DFT results

scission of CH2OH* into CHOH* and H* on Si-terminated MnP-type RhSi(011) (cell axes ordered b < a < c) was studied in RPBE//rev-vdW-DF2, where its E_TS − E_IS, with the adsorbed reactant as initial state equals 1.04 eV.
the reaction MoCp(CO)2(NO)* → Mo(cyclo[CCHCHCHCH])(CO)2(NO)* + H* on Mo(110) precovered with 1.7 (Cp) per nm² (A = 1.75 nm²) was studied in rev-vdW-DF2 (remark: this method missed its lab check on clean surfaces' barriers; an adsorbed state may be short-lived; it may split as it lands; the barrier may be too high, as the path starts above the reactants' lowest state), where its E_TS − E_IS, with the adsorbed reactant as initial state equals 2.33 eV.
the reaction Ir(EtCp)(cod)* → Ir(cyclo[C(CHCH3)CHCHCHCH])(cod)* + H* on Ir(111) precovered with 5.6 NH per nm² (1.61 nm² cell, cod: 1,5-cyclooctadiene) was studied in r2SCAN+rVV10//rev-vdW-DF2 (remark: the same calculation in rev-vdW-DF2 missed its lab check on clean surfaces' barriers; the layer has a lower arrangement that the search missed; the layer rearranges into a lower form than its reference; the search may have missed a lower arrangement of the layer), where its E_TS − E_IS, with the adsorbed reactant as initial state equals 1.42 eV and its E_TS relative to the gas-phase reactant equals 0.01 eV.
CHCHO(ads) → HCO(ads) + CH(ads) on Rh(111) was studied in rev-vdW-DF2 (remark: this method missed its lab check), where its E_TS − E_IS, with the adsorbed reactant as initial state equals 0.55 eV.
Within rev-vdW-DF2, the elementary step Co(NO)* → Co* + NO* on the Al/Co-terminated CoAl(110) slab (remark: this method missed its lab check; the saddle has no imaginary mode on a rigid slab; an earlier saddle may be higher) is found to have an E_TS − E_IS, with the adsorbed reactant as initial state of 0.27 eV.
Within RPBE//rev-vdW-DF2, the reaction CH3CCC(CH3)O* → CH3CCCCH3* + O* on Al/Rh-terminated RhAl(110) is found to have an E_TS − E_IS, with the adsorbed reactant as initial state of 1.26 eV and an E_TS relative to the gas-phase reactant of -0.18 eV.
the elementary step RuO(OH)* → RuO* + OH* on the Ru/Si-terminated (110) surface of RuSi in the CsCl structure type was studied in r2SCAN+rVV10//rev-vdW-DF2 (remark: the same calculation in rev-vdW-DF2 missed its lab check), where its E_TS − E_IS, with the adsorbed reactant as initial state equals 0.93 eV.
dissociation of adsorbed CH2CCH2 into CH2CCH* and H* on Si-terminated NiSi2(111) was studied in r2SCAN+rVV10//rev-vdW-DF2 (remark: the same calculation in rev-vdW-DF2 missed its lab check), where its E_TS − E_IS, with the adsorbed reactant as initial state equals 1.73 eV and its E_TS relative to the gas-phase reactant equals -0.59 eV.
Within rev-vdW-DF2, dissociation of adsorbed CH3CC into CH2CC* and H* on Al-terminated Al3Ti(110) (remark: this method missed its lab check) is found to have an E_TS − E_IS, with the adsorbed reactant as initial state of 1.29 eV.
the surface reaction CH2NH2(ads) → CH2NH(ads) + H(ads) on ScSi(010) with mixed Sc/Si termination (c < a < b) was studied in r2SCAN+rVV10//rev-vdW-DF2 (remark: the same calculation in rev-vdW-DF2 missed its lab check), where its E_TS − E_IS, with the adsorbed reactant as initial state equals 1.14 eV.
Within optB88-vdW//rev-vdW-DF2, the surface reaction SiClN(CH3)2(ad) → N(CH3)2(ad) + SiCl(ad) on Si-terminated MoSi2(10-11) (hexagonal phase) (remark: the same calculation in rev-vdW-DF2 missed its lab check; the surface itself rearranges) is found to have an E_TS − E_IS, with the adsorbed reactant as initial state of 0.36 eV.
Within RPBE//rev-vdW-DF2, the reaction Al(CH2CHCH2)(C2H5)* → Al(CH2CHCH2)* + C2H5* on Al/Ni-terminated NiAl(110) is found to have an E_TS − E_IS, with the adsorbed reactant as initial state of 0.83 eV.
Within rev-vdW-DF2, the reaction Al(EtCp)(CH3)2* → Al(CH3)2* + (EtCp)* on Al-terminated RuAl(100) (remark: this method missed its lab check) is found to have an E_TS − E_IS, with the adsorbed reactant as initial state of 0.44 eV and an E_TS relative to the gas-phase reactant of -1.34 eV.
Within RPBE//rev-vdW-DF2, the reaction Al(N(CH3)2)3* → Al(N(CH3)2)2* + N(CH3)2* on Al/Ir-terminated IrAl(110) is found to have an E_TS − E_IS, with the adsorbed reactant as initial state of 0.95 eV and an E_TS relative to the gas-phase reactant of -0.15 eV.
MoO(NH)Cl2_ads → MoOCl2_ads + NH_ads on Mo2N(001) (β phase, Mo/N surface termination) was studied in rev-vdW-DF2 (remark: this method missed its lab check), where its E_TS − E_IS, with the adsorbed reactant as initial state equals 1.41 eV.
Within rev-vdW-DF2, TiBr2* decomposition to TiBr* + Br* on the Si termination of C49-TiSi2(021) in the a < c < b cell setting (remark: this method missed its lab check) is found to have an E_TS − E_IS, with the adsorbed reactant as initial state of 0.28 eV.